Calculated properties

Within PBEsol, ZnSiCS(11-20) surface (R3m) (8.2 Å film) is found to have an IP of 4.87 eV. A freestanding sheet of 4Hb-tantalum diselenide (P6<sub>3</sub>/mmc) (2 layers) was studied in PBE+D3(BJ) (remark: doubtful), where its energy of cleavage equals 0.65 J/m2. Within PBE, a (100)-cut slab of MnP (manganese phosphide) (about 8 Å thick, with B for the outermost P) is found to have an E<sub>vac</sub> − E<sub>F</sub> of 4.77 eV. Within PW91, a neutral Hf vacancy (site 1 of 2) in Hf3ZrC4 (R-3m) (32-atom cell) is found to have a D(E) averaged from about 0.4 eV below to about 0.4 eV above E<sub>F</sub> of 0.300 states/eV per atom.